DFT (r2SCAN) predicts that TmCo2Ga3 (010) (Cmcm) has a γ_surf of 1.2 J/m^2.

G0W0 with spin-orbit coupling predicts that PbGa2O4 (Ama2) has a calculated bandgap energy of 5.4 eV.

HSE06, with r2SCAN's spin-orbit correction gives BaCuScS3 (Cmcm) a calculated bandgap of the photodiode absorber of 1.80 eV.

hybrid DFT (HSE06) predicts that La(CN2)Cl (P2_1/m) has a calculated bandgap energy of 4.7 eV.

ensemble Monte Carlo (on r2SCAN's valleys corrected by HSE06) predicts that double perovskite strontium yttrium tantalate has a maximum electron drift velocity of 1.01 10⁷ cm/s, an electric field to reach 90% of the maximum electron drift velocity of 880 kV/cm, a Monte Carlo electron mobility along the field of 40 cm2/V·s, an average electron energy at 300 kV/cm of 0.063 eV, a mean electron velocity over the first 50 nm of travel (E = 300 kV/cm) of 0.632 10⁷ cm/s and an electron drift velocity under an applied field of 300 kV/cm of 0.64 10⁷ cm/s.

linear response in r2SCAN predicts that titanium aluminum carbide 312 (P6_3/mmc) has an EPC constant λ of 0.20.

vdW-DF3-opt2 gives La4NCl5 (C2/m) a total magnetic moment per atom of 0.0 μB per atom.

harmonic phonons (r2SCAN+U, with PBEsol's Born charges) gives Gd3CuO6 (P-1) a r2SCAN+U frequency of the lowest cell-doubling zone-boundary phonon (imaginary modes listed as negative) of -34 cm^-1, a highest Γ-point phonon frequency without LO-TO splitting (r2SCAN+U) of 629 cm^-1, a largest imaginary phonon frequency (r2SCAN+U, reported as negative, 0 if none) of -34 cm^-1, a lowest ω_opt(Γ) (r2SCAN+U, < 0 if imaginary) of 73 cm^-1 and a highest lattice vibrational frequency from r2SCAN with a Hubbard U correction of 648 cm^-1.